First-principles data

SrGaN (space group P4/nmm), temperature: 100 / Boltzmann equation in the hybrid HSE06 (remark: without scattering by electrons; metallic, and in good metals electrons carry most of the heat; the lattice part leaves out scattering by electrons, so may be too high) / average lattice thermal conductivity at 100 K from the Boltzmann transport equation (HSE06): 9.93 W/(m·K) / lattice contribution to the thermal conductivity at 100 K, minimized over direction (Boltzmann equation, HSE06 hybrid functional): 5.91 W/(m·K) / κph anisotropy ratio (max/min, 100 K, HSE06-BTE): 2.02